Calculated properties

Calculations on tetragonal P1 Ta1 (space group I4$_1$md) with PET-MAD-S 1.6 (machine-learned potential) yield a Voigt–Reuss–Hill shear modulus of 98.33 GPa, an E$_{VRH}$ of 247.2 GPa, a ν$_H$ of 0.257, a longitudinal sound velocity v$_l$ (polycrystalline) of 5.175 km s⁻¹, a polycrystalline transverse sound velocity of 2.960 km s⁻¹ and a Θ$_D$ (elastic) of 391.2 K.
Calculations on tetragonal S1 Te2 Zn3 (space group I-4m2) with PBEsol yield an electron effective mass m* of 0.09 m₀.
With LDA, we obtain for orthorhombic Cr1 Ge2 S2 Se1 (space group Immm) a formation energy from the elements of -0.30 eV per atom.
Calculations on monoclinic Ga3 In3 Se1 Te5 (space group Pm) with PBE yield an average DOS within approximately ±0.4 eV of the Fermi level of 0.425 states/eV per atom.